First-principles data

At the PBEsol, with HSE06's band energies level, In<sub>3</sub>GaO<sub>6</sub> [R-3] shows an acoustic phonon contribution to electron resistivity (to the nearest 5%) of 0.00 %, an electron momentum relaxation time of 63 fs, a best-axis electron mobility from a full-matrix-element calculation of 480 cm2/V·s, a magnitude of the Seebeck coefficient at an electron concentration of 10¹⁸ cm⁻³ in that model of 260 uV/K, a conduction-band density-of-states mass from the HSE06 band structure of 0.23 m₀ and a μ<sub>e</sub> ⊥ c (tetragonal, trigonal or hexagonal) of 480 cm2/V·s. According to PBEsol, with HSE06's band energies, BeCdSn<sub>2</sub>P<sub>4</sub> [I-4] has an acoustic phonon contribution to electron resistivity (to the nearest 5%) of 0.00 %, an electron momentum relaxation time of 100 fs, a best-axis electron mobility from a full-matrix-element calculation of 760 cm2/V·s, a magnitude of the Seebeck coefficient at an electron concentration of 10¹⁸ cm⁻³ in that model of 360 uV/K, a conduction-band density-of-states mass from the HSE06 band structure of 0.50 m₀ and a μ<sub>e</sub> ⊥ c (tetragonal, trigonal or hexagonal) of 760 cm2/V·s. According to PBEsol, with HSE06's band energies, 4H-SiC [P63mc] has an acoustic phonon contribution to electron resistivity (to the nearest 5%) of 20 %, an electron momentum relaxation time of 250 fs, a best-axis electron mobility from a full-matrix-element calculation of 1400 cm2/V·s, a magnitude of the Seebeck coefficient at an electron concentration of 10¹⁸ cm⁻³ in that model of 400 uV/K, a conduction-band density-of-states mass from the HSE06 band structure of 0.76 m₀ and a μ<sub>e</sub> ⊥ c (tetragonal, trigonal or hexagonal) of 1200 cm2/V·s. According to PBEsol, with HSE06's band energies, cubic AlP has an acoustic phonon contribution to electron resistivity (to the nearest 5%) of 20 %, an electron momentum relaxation time of 120 fs, a best-axis electron mobility from a full-matrix-element calculation of 600 cm2/V·s, a magnitude of the Seebeck coefficient at an electron concentration of 10¹⁸ cm⁻³ in that model of 400 uV/K, a conduction-band density-of-states mass from the HSE06 band structure of 0.74 m₀ and a μ(m*<sub>DOS</sub>/m<sub>0</sub>)^(3/2) for electrons of 390 cm2/V·s. At the PBEsol, with HSE06's band energies level, 1T-PtS<sub>2</sub> (carriers: electrons) shows an acoustic phonon contribution to electron resistivity (to the nearest 5%) of 45 % and a conduction-band density-of-states mass from the HSE06 band structure of 1.53 m₀. At the PBEsol, with HSE06's band energies level, CuBS2 [I-42d] (carriers: both) shows an acoustic phonon contribution to electron resistivity (to the nearest 5%) of 30 %, a conduction-band density-of-states mass from the HSE06 band structure of 0.43 m₀, a hole mobility along the highest-mobility axis (full matrix elements) of 510 cm2/V·s, a basal-plane hole mobility (tetragonal, trigonal or hexagonal crystal) of 390 cm2/V·s, a c-axis hole mobility (tetragonal, trigonal or hexagonal crystal) of 510 cm2/V·s and a p-type weighted mobility μ<sub>p</sub>(m<sub>d</sub>*/m<sub>0</sub>)^(3/2) of 290 cm2/V·s. According to PBEsol, with HSE06's band energies, PtS [P42/mmc] has an acoustic phonon contribution to electron resistivity (to the nearest 5%) of 35 %, an electron momentum relaxation time of 74 fs, a best-axis electron mobility from a full-matrix-element calculation of 580 cm2/V·s, a magnitude of the Seebeck coefficient at an electron concentration of 10¹⁸ cm⁻³ in that model of 450 uV/K, a conduction-band density-of-states mass from the HSE06 band structure of 0.96 m₀ and an acoustic-phonon contribution to the hole resistivity, to the nearest 5% of 10 %. At the PBEsol, with HSE06's band energies level, AgScO<sub>2</sub> [P6<sub>3</sub>/mmc] (carriers: electrons) shows an acoustic phonon contribution to electron resistivity (to the nearest 5%) of 15 % and a conduction-band density-of-states mass from the HSE06 band structure of 0.77 m₀.